DFT results

| Crystal | Space group | Theory | Formation energy [eV/atom] |
|---|---|---|---|
| tetragonal LuHf2NbO8 | I-4 | DFT-r2SCAN | -3.56 |
| orthorhombic Mo2PtRh | Cmmm | PET-OMat-S (machine-learned potential) | -0.24 |